Relaxed structures from a DFT study of these cases:
- a layer of atomic O on the Si/Ti-terminated TiSi(210) surface; axes b < c < a, 5.1 O atoms/nm²
- subsurface interstitial O under the Si/Ti-terminated TiSi(210) surface; axes b < c < a
- inward diffusion of O at the Si/Ti-terminated TiSi(210) surface; axes b < c < a
- outward diffusion of O at the Si/Ti-terminated TiSi(210) surface; axes b < c < a
- the transition state for diffusion of O into the Si/Ti-terminated TiSi(210) surface; axes b < c < a

They can include metastable forms, forms that only their symmetry keeps from distorting, and reference structures, such as a clean host or a free molecule. Many lattices were held, and may come from another functional. Learned potentials proposed many of the starting structures, and made any amorphous part.

A slab (5 O, 40 Si and 40 Ti atoms), relaxed in rev-vdW-DF2 with the first 24 atoms held:
85
Lattice="10.9641 0 0 -4.5495 8.8918 0 0 0 24" pbc="T T F"
Si 2.249 3.132 5.5
Si 7.063 4.437 5.5
Si -0.026 7.578 5.5
Si 4.788 8.883 5.5
Ti 0.701 1.08 5.642
Ti 4.493 4.382 5.642
Ti -1.574 5.526 5.642
Ti 2.218 8.828 5.642
Ti 3.853 1.25 6.136
Ti 8.75 2.393 6.136
Ti 1.578 5.696 6.136
Ti 6.475 6.839 6.136
Si 6.18 2.338 6.278
Si 0.03 3.644 6.278
Si 3.905 6.785 6.278
Si -2.245 8.089 6.278
Si -0.157 1.901 7.926
Si 4.657 3.206 7.926
Si -2.432 6.347 7.926
Si 2.382 7.652 7.926
Ti 2.087 3.151 8.068
Ti 6.984 4.295 8.068
Ti -0.188 7.597 8.068
Ti 4.709 8.741 8.068
Ti 1.443 0.026 8.571
Ti 6.349 1.153 8.573
Ti -0.833 4.473 8.573
Ti 4.074 5.599 8.571
Si 3.769 1.112 8.695
Si 8.589 2.409 8.703
Si 1.495 5.559 8.697
Si 6.317 6.851 8.695
Si 8.402 0.674 10.359
Si 2.256 1.977 10.359
Si 6.13 5.116 10.358
Si -0.02 6.424 10.363
Ti -0.32 1.922 10.498
Ti 4.583 3.061 10.499
Ti -2.596 6.364 10.504
Ti 2.307 7.511 10.505
Ti 7.736 3.235 10.992
Ti 1.678 4.388 10.969
Ti 5.467 7.688 10.961
Ti -0.598 8.831 10.973
Si 6.191 1.181 11.146
Si -0.899 4.326 11.14
Si 3.921 5.634 11.139
Si -3.171 8.771 11.137
Si -0.144 0.763 12.769
Si 3.731 3.883 12.773
Si -2.417 5.199 12.785
Si 1.466 8.327 12.799
Ti 8.24 0.709 12.94
Ti 2.182 1.831 12.935
Ti 5.971 5.137 12.943
Ti -0.09 6.274 12.943
Ti 5.328 1.997 13.434
Ti -0.74 3.161 13.42
Ti 3.058 6.441 13.425
Ti -3.008 7.599 13.422
Si 1.515 4.377 13.524
Si 5.384 7.556 13.505
Si -0.762 8.808 13.524
Si 7.655 3.113 13.574
Si 3.927 8.252 15.213
Ti -0.306 0.678 15.311
Si 1.21 2.766 15.283
Ti 3.526 3.85 15.32
Si 6.133 3.895 15.27
Ti -2.589 5.143 15.336
Si -1.028 7.212 15.316
Ti 1.323 8.318 15.376
Ti 2.888 0.894 15.713
Ti 0.719 5.362 15.749
Ti 7.951 1.796 15.841
Ti 5.674 6.353 15.753
Si 5.256 1.824 16.006
Si -0.936 3.463 16.172
Si 3.174 6.157 16.174
Si -3.223 7.888 16.164
O 9.698 1.856 16.733
O 3.845 2.291 16.775
O 7.387 6.309 16.759
O 1.673 6.785 16.754
O 6.443 1.046 16.879

A slab (5 O, 40 Si and 40 Ti atoms), relaxed in rev-vdW-DF2 with the first 24 atoms held:
85
Lattice="10.9641 0 0 -4.5495 8.8918 0 0 0 24" pbc="T T F"
Si 2.249 3.132 5.5
Si 7.063 4.437 5.5
Si -0.026 7.578 5.5
Si 4.788 8.883 5.5
Ti 0.701 1.08 5.642
Ti 4.493 4.382 5.642
Ti -1.574 5.526 5.642
Ti 2.218 8.828 5.642
Ti 3.853 1.25 6.136
Ti 8.75 2.393 6.136
Ti 1.578 5.696 6.136
Ti 6.475 6.839 6.136
Si 6.18 2.338 6.278
Si 0.03 3.644 6.278
Si 3.905 6.785 6.278
Si -2.245 8.089 6.278
Si -0.157 1.901 7.926
Si 4.657 3.206 7.926
Si -2.432 6.347 7.926
Si 2.382 7.652 7.926
Ti 2.087 3.151 8.068
Ti 6.984 4.295 8.068
Ti -0.188 7.597 8.068
Ti 4.709 8.741 8.068
Ti 1.443 0.026 8.575
Ti 6.349 1.152 8.57
Ti -0.833 4.472 8.574
Ti 4.075 5.599 8.568
Si 3.771 1.11 8.701
Si 8.592 2.405 8.699
Si 1.495 5.56 8.694
Si 6.316 6.852 8.698
Si 8.404 0.671 10.364
Si 2.255 1.975 10.359
Si 6.13 5.119 10.358
Si -0.021 6.425 10.359
Ti -0.319 1.919 10.509
Ti 4.583 3.062 10.495
Ti -2.594 6.368 10.501
Ti 2.304 7.508 10.501
Ti 7.747 3.239 10.97
Ti 1.68 4.383 10.959
Ti 5.47 7.685 10.976
Ti -0.605 8.828 10.99
Si 6.192 1.185 11.14
Si -0.893 4.327 11.138
Si 3.919 5.633 11.139
Si -3.177 8.774 11.144
Si -0.142 0.76 12.802
Si 3.743 3.878 12.767
Si -2.421 5.199 12.775
Si 1.46 8.331 12.784
Ti 8.243 0.7 12.948
Ti 2.189 1.822 12.936
Ti 5.97 5.143 12.938
Ti -0.096 6.281 12.939
Ti 5.343 1.992 13.423
Ti -0.742 3.155 13.423
Ti 3.061 6.45 13.424
Ti -3.019 7.596 13.43
Si 7.645 3.114 13.525
Si 1.523 4.389 13.504
Si 5.355 7.565 13.527
Si -0.754 8.831 13.571
Si 1.233 2.797 15.215
Ti 3.576 3.803 15.313
Si 6.158 3.805 15.284
Ti -2.572 5.054 15.318
Si -1.007 7.136 15.267
Ti 1.312 8.229 15.339
Si 3.902 8.282 15.315
Ti -0.241 0.652 15.375
Ti 7.974 1.887 15.748
Ti 5.619 6.262 15.712
Ti 2.904 0.947 15.844
Ti 0.717 5.325 15.755
Si -3.205 7.639 16.003
Si 5.468 1.655 16.175
Si -0.906 3.415 16.176
Si 3.166 6.107 16.164
O 3.971 2.335 16.729
O 9.687 1.832 16.755
O 7.315 6.219 16.771
O 1.679 6.747 16.761
O 1.431 0.155 16.888

A slab (5 O, 40 Si and 40 Ti atoms), relaxed in rev-vdW-DF2 with the first 24 atoms held:
85
Lattice="10.9641 0 0 -4.5495 8.8918 0 0 0 24" pbc="T T F"
Si 2.249 3.132 5.5
Si 7.063 4.437 5.5
Si -0.026 7.578 5.5
Si 4.788 8.883 5.5
Ti 0.701 1.08 5.642
Ti 4.493 4.382 5.642
Ti -1.574 5.526 5.642
Ti 2.218 8.828 5.642
Ti 3.853 1.25 6.136
Ti 8.75 2.393 6.136
Ti 1.578 5.696 6.136
Ti 6.475 6.839 6.136
Si 6.18 2.338 6.278
Si 0.03 3.644 6.278
Si 3.905 6.785 6.278
Si -2.245 8.089 6.278
Si -0.157 1.901 7.926
Si 4.657 3.206 7.926
Si -2.432 6.347 7.926
Si 2.382 7.652 7.926
Ti 2.087 3.151 8.068
Ti 6.984 4.295 8.068
Ti -0.188 7.597 8.068
Ti 4.709 8.741 8.068
Ti 1.445 0.028 8.57
Ti 6.349 1.153 8.564
Ti -0.83 4.474 8.573
Ti 4.073 5.602 8.578
Si 3.771 1.113 8.697
Si 8.591 2.41 8.697
Si 1.498 5.554 8.705
Si 6.317 6.854 8.699
Si 8.404 0.675 10.349
Si 2.256 1.979 10.358
Si 6.124 5.122 10.36
Si -0.016 6.42 10.363
Ti -0.317 1.924 10.5
Ti 4.578 3.068 10.509
Ti -2.592 6.361 10.503
Ti 2.312 7.507 10.495
Ti 7.741 3.242 10.973
Ti 1.678 4.386 11.002
Ti 5.465 7.689 10.972
Ti -0.596 8.826 10.97
Si 6.192 1.185 11.13
Si -0.898 4.326 11.136
Si -3.168 8.769 11.132
Si 3.917 5.635 11.164
Si -0.134 0.758 12.772
Si 3.743 3.885 12.817
Si -2.418 5.205 12.786
Si 1.475 8.316 12.762
Ti 8.246 0.726 12.916
Ti 2.21 1.823 12.925
Ti 5.968 5.155 12.936
Ti -0.086 6.261 12.938
Ti 5.344 1.977 13.412
Ti -0.747 3.154 13.41
Ti -3.011 7.599 13.417
Si 7.627 3.135 13.532
Ti 3.069 6.439 13.477
Si 5.364 7.574 13.528
Si -0.748 8.789 13.529
Si 1.527 4.376 13.592
Si 1.199 2.628 15.215
Si 3.852 8.327 15.219
Ti 10.606 0.66 15.328
Si 6.093 3.844 15.274
Ti 8.335 5.114 15.341
Si -1.029 7.151 15.31
Ti 1.295 8.251 15.307
Ti 3.486 3.785 15.444
Ti 2.985 0.859 15.752
Ti 7.955 1.928 15.757
Ti 5.597 6.358 15.766
Ti 0.834 5.303 15.882
Si 5.458 1.667 16.139
Si -0.899 3.435 16.137
Si -3.229 7.873 16.143
Si 3.254 6.209 16.602
O 7.353 6.283 16.718
O 1.697 6.952 16.741
O 9.649 1.859 16.753
O 3.956 2.229 16.768
O 2.493 4.702 16.914

A slab (5 O, 40 Si and 40 Ti atoms), relaxed in rev-vdW-DF2 with the first 24 atoms held:
85
Lattice="10.9641 0 0 -4.5495 8.8918 0 0 0 24" pbc="T T F"
Si 2.249 3.132 5.5
Si 7.063 4.437 5.5
Si -0.026 7.578 5.5
Si 4.788 8.883 5.5
Ti 0.701 1.08 5.642
Ti 4.493 4.382 5.642
Ti -1.574 5.526 5.642
Ti 2.218 8.828 5.642
Ti 3.853 1.25 6.136
Ti 8.75 2.393 6.136
Ti 1.578 5.696 6.136
Ti 6.475 6.839 6.136
Si 6.18 2.338 6.278
Si 0.03 3.644 6.278
Si 3.905 6.785 6.278
Si -2.245 8.089 6.278
Si -0.157 1.901 7.926
Si 4.657 3.206 7.926
Si -2.432 6.347 7.926
Si 2.382 7.652 7.926
Ti 2.087 3.151 8.068
Ti 6.984 4.295 8.068
Ti -0.188 7.597 8.068
Ti 4.709 8.741 8.068
Ti 1.443 0.026 8.573
Ti 6.349 1.153 8.567
Ti -0.833 4.475 8.577
Ti 4.074 5.6 8.562
Si 3.772 1.108 8.705
Si 8.59 2.41 8.701
Si 1.494 5.561 8.698
Si 6.317 6.852 8.692
Si 8.405 0.671 10.358
Si 2.255 1.976 10.36
Si 6.13 5.118 10.351
Si -0.019 6.429 10.373
Ti -0.32 1.923 10.501
Ti 4.588 3.058 10.497
Ti -2.595 6.37 10.502
Ti 2.307 7.508 10.509
Ti 7.739 3.237 10.986
Ti 1.672 4.388 10.97
Ti 5.471 7.685 10.957
Ti -0.6 8.832 11.003
Si 6.194 1.175 11.129
Si -0.9 4.335 11.141
Si 3.921 5.628 11.122
Si -3.169 8.772 11.146
Si -0.153 0.757 12.773
Si 3.71 3.887 12.751
Si -2.424 5.209 12.781
Si 1.467 8.333 12.817
Ti 8.236 0.702 12.939
Ti 2.174 1.824 12.934
Ti 5.962 5.126 12.93
Ti -0.096 6.288 12.971
Ti 5.34 2.049 13.341
Ti -0.753 3.156 13.407
Ti 3.064 6.418 13.396
Ti -2.99 7.62 13.441
Si 1.504 4.366 13.531
Si 5.384 7.544 13.498
Si 7.642 3.117 13.569
Si -0.722 8.862 13.605
Si 3.887 8.2 15.205
Ti 10.594 0.657 15.316
Si 1.171 2.735 15.279
Ti 3.557 3.73 15.292
Si 6.105 3.811 15.275
Ti -2.618 5.144 15.319
Si -1.042 7.211 15.345
Ti 1.349 8.285 15.441
Ti 0.662 5.31 15.749
Ti 5.659 6.322 15.737
Ti 2.851 0.905 15.77
Ti 7.805 1.729 15.769
Si -1.011 3.404 16.122
Si 3.175 6.045 16.133
Si -3.251 7.87 16.165
O 6.137 0.964 16.625
O 9.563 1.817 16.691
O 1.69 6.714 16.722
O 3.818 2.247 16.75
O 7.351 6.279 16.754
Si 5.424 2.371 17.357

A slab (5 O, 40 Si and 40 Ti atoms), relaxed in rev-vdW-DF2 with the first 24 atoms held:
85
Lattice="10.9641 0 0 -4.5495 8.8918 0 0 0 24" pbc="T T F"
Si 2.249 3.132 5.5
Si 7.063 4.437 5.5
Si -0.026 7.578 5.5
Si 4.788 8.883 5.5
Ti 0.701 1.08 5.642
Ti 4.493 4.382 5.642
Ti -1.574 5.526 5.642
Ti 2.218 8.828 5.642
Ti 3.853 1.25 6.136
Ti 8.75 2.393 6.136
Ti 1.578 5.696 6.136
Ti 6.475 6.839 6.136
Si 6.18 2.338 6.278
Si 0.03 3.644 6.278
Si 3.905 6.785 6.278
Si -2.245 8.089 6.278
Si -0.157 1.901 7.926
Si 4.657 3.206 7.926
Si -2.432 6.347 7.926
Si 2.382 7.652 7.926
Ti 2.087 3.151 8.068
Ti 6.984 4.295 8.068
Ti -0.188 7.597 8.068
Ti 4.709 8.741 8.068
Ti 1.445 0.027 8.572
Ti 6.351 1.151 8.572
Ti -0.831 4.471 8.567
Ti 4.076 5.601 8.572
Si 3.773 1.11 8.698
Si 8.592 2.406 8.701
Si 1.497 5.558 8.689
Si 6.316 6.857 8.706
Si -0.016 6.424 10.347
Si 8.412 0.674 10.374
Si 2.257 1.978 10.358
Si 6.131 5.122 10.362
Ti -0.316 1.924 10.518
Ti 4.584 3.062 10.5
Ti -2.591 6.374 10.503
Ti 2.313 7.508 10.496
Ti 7.746 3.239 10.975
Ti 1.68 4.386 10.957
Ti 5.47 7.687 11.001
Ti -0.6 8.829 10.981
Si 6.198 1.185 11.138
Si -0.897 4.333 11.126
Si 3.923 5.634 11.147
Si -3.179 8.781 11.131
Si -0.132 0.76 12.836
Si 3.737 3.877 12.776
Si -2.419 5.189 12.778
Si 1.472 8.333 12.774
Ti 2.185 1.82 12.933
Ti 5.964 5.145 12.942
Ti -0.087 6.283 12.914
Ti 8.26 0.703 12.973
Ti 5.339 1.991 13.408
Ti -0.756 3.172 13.399
Ti 3.078 6.45 13.433
Ti -2.973 7.586 13.352
Si 7.632 3.118 13.538
Si 1.516 4.388 13.499
Si 5.409 7.566 13.586
Si -0.75 8.824 13.56
Si 1.166 2.792 15.203
Si -1.097 7.168 15.219
Ti 3.522 3.758 15.325
Si 6.114 3.795 15.286
Ti 8.296 5.169 15.349
Ti 1.278 8.201 15.323
Si 3.871 8.27 15.33
Ti -0.265 0.623 15.482
Ti 7.914 1.878 15.747
Ti 0.673 5.343 15.728
Ti 5.587 6.245 15.736
Ti 2.778 0.845 15.798
Si 5.391 1.633 16.126
Si -0.996 3.476 16.147
Si 3.133 6.095 16.162
O 1.296 0.042 16.71
O 9.654 1.866 16.726
O 3.877 2.244 16.693
O 7.31 6.288 16.714
O 1.635 6.732 16.751
Si 6.945 7.699 17.647

A slab (5 O, 40 Si and 40 Ti atoms), relaxed in rev-vdW-DF2 with the first 24 atoms held:
85
Lattice="10.9641 0 0 -4.5495 8.8918 0 0 0 24" pbc="T T F"
Si 2.249 3.132 5.5
Si 7.063 4.437 5.5
Si -0.026 7.578 5.5
Si 4.788 8.883 5.5
Ti 0.701 1.08 5.642
Ti 4.493 4.382 5.642
Ti -1.574 5.526 5.642
Ti 2.218 8.828 5.642
Ti 3.853 1.25 6.136
Ti 8.75 2.393 6.136
Ti 1.578 5.696 6.136
Ti 6.475 6.839 6.136
Si 6.18 2.338 6.278
Si 0.03 3.644 6.278
Si 3.905 6.785 6.278
Si -2.245 8.089 6.278
Si -0.157 1.901 7.926
Si 4.657 3.206 7.926
Si -2.432 6.347 7.926
Si 2.382 7.652 7.926
Ti 2.087 3.151 8.068
Ti 6.984 4.295 8.068
Ti -0.188 7.597 8.068
Ti 4.709 8.741 8.068
Ti 4.055 5.592 8.546
Ti 1.437 0.023 8.6
Ti 6.354 1.156 8.578
Ti -0.831 4.477 8.579
Si 3.772 1.11 8.704
Si 8.593 2.418 8.705
Si 1.488 5.562 8.702
Si 6.306 6.847 8.693
Si 6.078 5.029 10.266
Si 8.409 0.694 10.366
Si 2.277 2.043 10.36
Si -0.027 6.439 10.372
Ti -0.307 1.921 10.514
Ti 4.583 3.042 10.513
Ti 2.307 7.524 10.507
Ti -2.643 6.368 10.563
Ti 5.463 7.679 10.948
Ti 7.769 3.278 10.998
Ti 1.71 4.42 10.996
Ti -0.569 8.852 11.008
Si -0.84 4.317 11.145
Si 3.934 5.656 11.132
Si 1.443 0.041 11.154
Si 6.218 1.21 11.158
O 6.961 6.916 12.027
Si -0.103 0.821 12.825
Si 3.795 3.931 12.792
Si -2.264 5.125 12.847
Si 1.516 8.357 12.805
Ti 6.061 5.252 12.903
Ti 8.274 0.741 12.962
Ti 2.24 1.854 12.969
Ti -0.035 6.31 12.964
Ti 5.386 2.039 13.44
Ti 3.121 6.49 13.444
Ti -0.673 3.174 13.46
Ti -2.914 7.607 13.534
Si 7.689 3.139 13.578
Si 1.576 4.401 13.562
Si -0.677 8.842 13.583
Si 5.327 7.714 13.67
Si 1.293 2.782 15.339
Ti 3.628 3.828 15.342
Si 6.195 3.897 15.304
Ti -0.269 0.734 15.385
Ti -2.555 5.191 15.365
Si -0.971 7.22 15.371
Ti 1.35 8.261 15.372
Si 3.898 8.359 15.401
Ti 3.046 0.935 15.788
Ti 8.006 1.958 15.806
Ti 0.778 5.378 15.788
Ti 5.769 6.396 15.768
Si 5.51 1.714 16.189
Si -0.881 3.504 16.195
Si 3.247 6.158 16.173
Si -3.152 7.948 16.254
O 9.723 1.923 16.799
O 4.013 2.362 16.773
O 7.447 6.35 16.819
O 1.747 6.767 16.797

A slab (5 O, 40 Si and 40 Ti atoms), relaxed in rev-vdW-DF2 with the first 24 atoms held:
85
Lattice="10.9641 0 0 -4.5495 8.8918 0 0 0 24" pbc="T T F"
Si 2.249 3.132 5.5
Si 7.063 4.437 5.5
Si -0.026 7.578 5.5
Si 4.788 8.883 5.5
Ti 0.701 1.08 5.642
Ti 4.493 4.382 5.642
Ti -1.574 5.526 5.642
Ti 2.218 8.828 5.642
Ti 3.853 1.25 6.136
Ti 8.75 2.393 6.136
Ti 1.578 5.696 6.136
Ti 6.475 6.839 6.136
Si 6.18 2.338 6.278
Si 0.03 3.644 6.278
Si 3.905 6.785 6.278
Si -2.245 8.089 6.278
Si -0.157 1.901 7.926
Si 4.657 3.206 7.926
Si -2.432 6.347 7.926
Si 2.382 7.652 7.926
Ti 2.087 3.151 8.068
Ti 6.984 4.295 8.068
Ti -0.188 7.597 8.068
Ti 4.709 8.741 8.068
Ti 1.438 0.033 8.579
Ti 6.343 1.148 8.579
Ti -0.833 4.463 8.576
Ti 4.077 5.601 8.585
Si 3.775 1.107 8.702
Si 8.572 2.402 8.694
Si 1.496 5.554 8.695
Si 6.317 6.853 8.713
Si 2.288 1.966 10.346
Si 8.393 0.668 10.377
Ti -0.363 1.935 10.444
Si 6.138 5.113 10.375
Si -0.011 6.438 10.361
Ti 4.594 3.061 10.517
Ti -2.58 6.334 10.499
Ti 2.316 7.493 10.51
Ti 7.746 3.224 10.988
Ti 1.712 4.425 10.979
Ti 5.482 7.698 11.018
Ti -0.598 8.828 10.996
Si -0.922 4.376 11.137
Si -3.14 8.686 11.125
Si 6.193 1.175 11.16
Si 3.94 5.631 11.169
O 0.38 2.09 12.285
Si 3.739 3.875 12.803
Si -2.439 5.205 12.805
Si 1.458 8.298 12.792
Si -0.203 0.572 12.86
Ti -0.088 6.238 12.942
Ti 8.215 0.645 12.989
Ti 2.242 1.822 13.024
Ti 5.966 5.09 12.966
Ti 5.331 1.98 13.446
Ti -3.034 7.611 13.448
Ti -0.757 3.188 13.51
Ti 3.044 6.425 13.463
Si 7.639 3.093 13.559
Si 1.557 4.386 13.618
Si 5.335 7.446 13.612
Si -0.738 8.77 13.571
Si 6.147 3.799 15.327
Si -1.053 7.143 15.321
Si 3.863 8.244 15.346
Ti 10.625 0.626 15.389
Si 1.217 2.718 15.372
Ti 3.575 3.746 15.373
Ti 8.357 5.088 15.366
Ti 1.288 8.178 15.355
Ti 2.979 0.858 15.785
Ti 7.951 1.863 15.782
Ti 0.68 5.306 15.822
Ti 5.661 6.279 15.828
Si 5.455 1.624 16.185
Si 3.157 6.078 16.212
Si -3.212 7.843 16.201
Si -0.958 3.43 16.262
O 9.651 1.821 16.795
O 3.957 2.255 16.785
O 7.39 6.251 16.79
O 1.66 6.722 16.802

A slab (5 O, 40 Si and 40 Ti atoms), relaxed in rev-vdW-DF2 with the first 24 atoms held:
85
Lattice="10.9641 0 0 -4.5495 8.8918 0 0 0 24" pbc="T T F"
Si 2.249 3.132 5.5
Si 7.063 4.437 5.5
Si -0.026 7.578 5.5
Si 4.788 8.883 5.5
Ti 0.701 1.08 5.642
Ti 4.493 4.382 5.642
Ti -1.574 5.526 5.642
Ti 2.218 8.828 5.642
Ti 3.853 1.25 6.136
Ti 8.75 2.393 6.136
Ti 1.578 5.696 6.136
Ti 6.475 6.839 6.136
Si 6.18 2.338 6.278
Si 0.03 3.644 6.278
Si 3.905 6.785 6.278
Si -2.245 8.089 6.278
Si -0.157 1.901 7.926
Si 4.657 3.206 7.926
Si -2.432 6.347 7.926
Si 2.382 7.652 7.926
Ti 2.087 3.151 8.068
Ti 6.984 4.295 8.068
Ti -0.188 7.597 8.068
Ti 4.709 8.741 8.068
Ti 1.445 0.026 8.579
Ti 6.348 1.155 8.569
Ti -0.828 4.471 8.572
Ti 4.079 5.601 8.571
Si 3.778 1.109 8.703
Si 8.587 2.405 8.697
Si 1.498 5.557 8.703
Si 6.32 6.854 8.701
Si 2.256 1.953 10.341
Si 8.387 0.668 10.357
Si 6.142 5.119 10.361
Si -0.014 6.42 10.374
Ti -0.349 1.885 10.47
Ti 4.569 3.07 10.515
Ti -2.591 6.363 10.508
Ti 2.309 7.503 10.504
Ti 7.741 3.235 10.981
Ti 1.714 4.385 10.993
Ti 5.476 7.694 10.981
Ti -0.603 8.828 10.995
Si 6.183 1.193 11.146
Si -0.925 4.337 11.133
Si 3.941 5.642 11.133
Si -3.167 8.766 11.144
O 1.085 3.454 12.71
Si -0.142 0.743 12.785
Si 3.838 3.939 12.823
Si -2.394 5.207 12.804
Si 1.473 8.34 12.785
Ti 8.245 0.718 12.946
Ti 2.217 1.827 12.949
Ti 6.014 5.186 12.949
Ti -0.112 6.335 12.966
Ti 5.341 1.991 13.448
Ti 3.132 6.502 13.378
Ti -2.994 7.613 13.435
Ti -0.761 3.138 13.529
Si 7.627 3.139 13.549
Si 5.4 7.595 13.562
Si -0.737 8.816 13.573
Si 1.63 4.605 13.852
Ti -0.336 0.719 15.348
Si 6.147 3.83 15.326
Si -1.068 7.199 15.335
Ti 1.292 8.217 15.344
Si 3.871 8.283 15.299
Ti 3.588 3.751 15.363
Ti -2.612 5.125 15.355
Si 1.22 2.764 15.563
Ti 2.966 0.905 15.784
Ti 7.932 1.877 15.754
Ti 5.653 6.317 15.754
Ti 0.562 5.337 15.925
Si 3.139 6.104 16.113
Si 5.451 1.647 16.179
Si -3.24 7.897 16.165
Si -1.015 3.419 16.271
O 9.59 1.823 16.824
O 3.976 2.279 16.805
O 7.347 6.316 16.762
O 1.677 6.745 16.77

A slab (5 O, 40 Si and 40 Ti atoms), relaxed in rev-vdW-DF2 with the first 24 atoms held:
85
Lattice="10.9641 0 0 -4.5495 8.8918 0 0 0 24" pbc="T T F"
Si 2.249 3.132 5.5
Si 7.063 4.437 5.5
Si -0.026 7.578 5.5
Si 4.788 8.883 5.5
Ti 0.701 1.08 5.642
Ti 4.493 4.382 5.642
Ti -1.574 5.526 5.642
Ti 2.218 8.828 5.642
Ti 3.853 1.25 6.136
Ti 8.75 2.393 6.136
Ti 1.578 5.696 6.136
Ti 6.475 6.839 6.136
Si 6.18 2.338 6.278
Si 0.03 3.644 6.278
Si 3.905 6.785 6.278
Si -2.245 8.089 6.278
Si -0.157 1.901 7.926
Si 4.657 3.206 7.926
Si -2.432 6.347 7.926
Si 2.382 7.652 7.926
Ti 2.087 3.151 8.068
Ti 6.984 4.295 8.068
Ti -0.188 7.597 8.068
Ti 4.709 8.741 8.068
Ti 1.444 0.027 8.574
Ti 6.35 1.153 8.568
Ti -0.832 4.475 8.575
Ti 4.074 5.601 8.563
Si 3.773 1.11 8.704
Si 8.591 2.41 8.7
Si 1.496 5.559 8.699
Si 6.317 6.853 8.691
Si 6.131 5.12 10.347
Si 8.407 0.672 10.357
Si 2.259 1.977 10.363
Si -0.013 6.427 10.374
Ti -0.317 1.922 10.501
Ti 4.59 3.059 10.503
Ti -2.591 6.371 10.499
Ti 2.312 7.508 10.513
Ti 7.74 3.239 10.984
Ti 1.678 4.387 10.974
Ti 5.471 7.686 10.958
Ti -0.596 8.83 10.997
Si 6.196 1.173 11.131
Si -0.894 4.33 11.137
Si 3.924 5.627 11.127
Si -3.166 8.773 11.145
Si -0.148 0.759 12.776
Si 3.727 3.888 12.778
Si -2.407 5.207 12.778
Si 1.474 8.331 12.83
Ti 8.237 0.703 12.936
Ti 2.183 1.823 12.939
Ti 5.98 5.141 12.919
Ti -0.077 6.282 12.969
Ti 5.35 2.037 13.354
Ti -0.739 3.16 13.406
Ti 3.066 6.417 13.4
Ti -2.994 7.613 13.43
Si 1.516 4.362 13.536
Si 5.383 7.548 13.5
Si 7.655 3.117 13.563
Si -0.725 8.848 13.583
Si 6.109 3.803 15.225
Si 3.884 8.2 15.2
Ti 10.594 0.654 15.325
Si 1.179 2.734 15.285
Ti 8.337 5.127 15.324
Si -1.055 7.188 15.331
Ti 3.57 3.695 15.356
Ti 1.287 8.308 15.475
Ti 2.857 0.874 15.737
Ti 0.678 5.317 15.745
Ti 5.663 6.307 15.729
Ti 7.796 1.751 15.797
Si -0.997 3.411 16.125
Si 3.174 6.043 16.147
Si -3.25 7.864 16.162
O 6.282 1.012 16.712
O 9.575 1.829 16.695
O 3.904 2.242 16.72
O 1.686 6.733 16.723
O 7.354 6.276 16.75
Si 4.833 1.113 17.647

A slab (5 O, 40 Si and 40 Ti atoms), relaxed in rev-vdW-DF2 with the first 24 atoms held:
85
Lattice="10.9641 0 0 -4.5495 8.8918 0 0 0 24" pbc="T T F"
Si 2.249 3.132 5.5
Si 7.063 4.437 5.5
Si -0.026 7.578 5.5
Si 4.788 8.883 5.5
Ti 0.701 1.08 5.642
Ti 4.493 4.382 5.642
Ti -1.574 5.526 5.642
Ti 2.218 8.828 5.642
Ti 3.853 1.25 6.136
Ti 8.75 2.393 6.136
Ti 1.578 5.696 6.136
Ti 6.475 6.839 6.136
Si 6.18 2.338 6.278
Si 0.03 3.644 6.278
Si 3.905 6.785 6.278
Si -2.245 8.089 6.278
Si -0.157 1.901 7.926
Si 4.657 3.206 7.926
Si -2.432 6.347 7.926
Si 2.382 7.652 7.926
Ti 2.087 3.151 8.068
Ti 6.984 4.295 8.068
Ti -0.188 7.597 8.068
Ti 4.709 8.741 8.068
Ti 1.442 0.027 8.578
Ti 6.351 1.152 8.573
Ti -0.832 4.474 8.576
Ti 4.079 5.597 8.576
Si 3.771 1.106 8.689
Si 8.59 2.413 8.705
Si 1.496 5.558 8.689
Si 6.316 6.854 8.705
Si 8.414 0.679 10.365
Si 2.264 1.969 10.356
Si 6.132 5.128 10.383
Si -0.015 6.423 10.357
Ti -0.311 1.935 10.498
Ti 4.605 3.051 10.457
Ti -2.593 6.374 10.508
Ti 2.313 7.511 10.496
Ti 7.744 3.245 10.995
Ti 1.668 4.377 10.95
Ti 5.467 7.691 10.989
Ti -0.589 8.829 10.969
Si 6.202 1.194 11.147
Si -0.901 4.336 11.146
Si -3.167 8.776 11.148
Si 3.915 5.633 11.151
Si 3.705 3.777 12.662
Si -0.124 0.835 12.777
Si -2.426 5.226 12.787
Si 1.494 8.335 12.772
Ti -0.071 6.28 12.932
Ti 8.251 0.745 12.95
Ti 2.198 1.804 12.952
Ti 5.914 5.162 13.03
Ti 5.378 2.021 13.449
Ti -0.711 3.201 13.446
Si 1.559 4.381 13.525
Ti 3.101 6.438 13.462
Ti -2.986 7.622 13.455
Si 5.416 7.74 13.543
Si -0.705 8.826 13.532
Si 7.671 3.154 13.58
O 4.554 5.516 14.526
Ti -0.256 0.725 15.348
Si 1.298 2.789 15.306
Ti 3.689 3.857 15.292
Ti -2.525 5.161 15.348
Si -0.993 7.212 15.291
Ti 1.346 8.236 15.319
Si 3.914 8.336 15.346
Si 6.313 3.768 15.483
Ti 3.041 0.928 15.733
Ti 0.763 5.386 15.748
Ti 8.026 1.885 15.79
Ti 5.794 6.432 15.769
Si 5.504 1.64 16.204
Si -0.868 3.481 16.171
Si -3.129 7.939 16.203
Si 3.142 6.238 16.341
O 3.992 2.343 16.726
O 9.742 1.902 16.779
O 7.477 6.341 16.793
O 1.621 6.803 16.875
